## beta-Si3N4 (space group P63/m), vacancy of N, charge +2, spin 1/2, on the N site with 3 Si at a mean 1.73 Å, about Cs symmetry
PBEsol on HSE06 geometries results
remark: this charge is never the stable one
N↑ − N↓ summed over all N atoms: 0.39 electrons
N↑ − N↓ summed over all Si atoms: 0.61 electrons